Computed values

PBEsol gives LaAuSi (Pmma) a lowest optical phonon at the zone centre (negative if imaginary) of 50.50 cm⁻¹, an electron-phonon coupling constant λ of 0.553 and an electrons' mean free path at 300 K of 4.547 nm.

rVV10 predicts that MgGeS2 (P63mc) has a lowest optical phonon at the zone centre (negative if imaginary) of 19.59 cm⁻¹.

mBEEF gives MnGaSn (I4mm) a magnetic moment of 0.00 μB per atom.

MACE-MPA-0 (machine-learned potential) predicts that MgPd2 (Fd-3m) has a shear modulus (Hill average) of 38.73 GPa, a Young's modulus (Hill average) of 103.8 GPa, an elastic constant C11 of 140.5 GPa, an elastic constant C12 of 91.99 GPa, an elastic constant C44 of 53.02 GPa and a Poisson's ratio (Hill average) of 0.340.

r²SCAN+rVV10 predicts that Ti3SSe5 (P3m1) has a bulk modulus of 37 GPa.

HSE06 predicts that Sc3N2 (P-3m1) (remark: without LO-TO splitting) has a highest zone-center phonon of 552 cm⁻¹.

r²SCAN+D3(BJ)-ATM gives CsO (Cmce) a formation energy of -1.18 eV per atom. In experiments on Cs2O2 (Immm), the formation enthalpy is -120.5 kcal/mol.

PBEsol gives Ba2AuO2Br (R-3m) a lowest optical phonon at the zone centre (negative if imaginary) of 42.06 cm⁻¹, a mean electronic relative permittivity of 3.930, a mean lattice thermal conductivity at 300 K of 2.576 W/(m K), a lattice thermal conductivity across the c axis at 300 K of 2.754 W/(m K), a lattice thermal conductivity along the c axis at 300 K of 2.221 W/(m K) and a mean lattice thermal conductivity at 300 K with a single isotope of each element of 2.585 W/(m K).

PBEsol gives KNa2Au3P2 (R-3m) (strained +3% in shear between [1-100] and [0001]) (remark: without LO-TO splitting) a highest zone-center phonon of 357 cm⁻¹.

r²SCAN predicts that Y3AgAuIn (I4/mmm) has a density of 7.772 g/cm³, a mean distance to the nearest neighbour of 3.131 Å, a lattice constant a of 5.131 Å, a lattice constant c of 22.28 Å, a mean distance from Ag to its 8 nearest neighbours of 3.124 Å and a mean distance from Au to its 8 nearest neighbours of 3.124 Å.

PBEsol gives Au2ZnSiSe2Te2 (C2) a static dielectric constant of 14.5.

LDA (VWN) predicts that TiSe (Pnma) has a density of states within about 0.4 eV of the Fermi level of 0.656 states/eV per atom.

HISS+SOC gives Rb2Ca2SbBi (P4mm) (+1.5% uniaxial strain along [100]) a calculated band gap of 1.56 eV.

PBEsol predicts that WV2B6 (P6/mmm) has a bulk modulus of 316 GPa.

HSE06 gives rhombohedral BaTiO3 (R3m) (biaxially strained by -1.6% in the (11-20) plane) a calculated smallest direct gap of 4.018 eV. As measured, unstrained BaTiO3 (P4mm) has a smallest direct gap of 3.05 eV (298 K, optical absorption).

LDA predicts that Mg2CdZn3S6 (P3m1) has an electron effective mass of 0.24 electron masses.

r²SCAN predicts that MgCdO2 (Pmmn) has a calculated band gap of 1.65 eV.

OFR2 gives YRuSi (P4/nmm) (on the lattice of YFeSi) a density of states within about 0.2 eV of the Fermi level of 0.733 states/eV per atom.

LAK gives cubic antiperovskite Mg3NSb (biaxially strained by -1.6% in the (001) plane) a volume of 16.1 Å³ per atom.

r²SCAN+D3(BJ)-ATM+SOC predicts that Rb2ScInBr6 (R-3) has a volume of 35.8 Å³ per atom.

HSE06 gives Al6SbAs5 (Cm) (at the lattice parameters of Ga6SbAs5) a calculated band gap of 0.58 eV.

PBEsol predicts that AgHg2InSe4 (I-42m) (biaxially strained by -1% in the (001) plane) has an energy relative to the unstrained cell of 0.696 meV/atom and a mean in-plane stress, positive in tension of -0.381 GPa.

PBEsol+U gives KAgZn3O4 (Cm) a calculated smallest direct gap of 0.520 eV.

r²SCAN gives BaLuO2Cl (P4mm) an electron effective mass of 0.43 electron masses.

HISS gives Sc3C2 (R-3c) (remark: doubtful: it includes the strain energy of another functional's geometry) an energy relative to the P-3m1 structure of 80.65 meV/atom.

r²SCAN predicts that SrMg4SO4 (C2/m) (remark: doubtful: the cell and its end members may not have kept one structure) has an energy of mixing from SrMg4S5 and SrMg4O5 in the C2/m structure of 99.88 meV/atom.

rev-vdW-DF2 predicts that Ti2Ta2Ru (I4/mmm) (at the lattice parameters of Ti2Mo2Ru) has a calculated band gap of 0.00 eV.

PBEsol+DMFT predicts that VNbWC3 (I4mm) (uniaxial strain ε = +0.5% along [100]) has a largest lasting moment of a d shell in the paramagnet of 0.280 μB, a largest instantaneous moment of a d shell of 1.805 μB and a mass enhancement of the quasiparticles of 1.195.

HSEsol+SOC predicts that In3GaPAs3 (R3m) has a calculated band gap of 0.15 eV.

r²SCAN+rVV10+SOC predicts that MoW3N8 (P-6m2) has a hole mass (harmonic mean over directions) of 0.387 m_e and an energy of mixing from MoN2 and WN2 in the P-6m2 structure of -1.395 meV/atom.

PBEsol gives KTlS2 (I4/mcm) a volume of 25.5 Å³ per atom.

LDA gives CsZnScF6 (P312) an electron effective mass of 0.63 electron masses.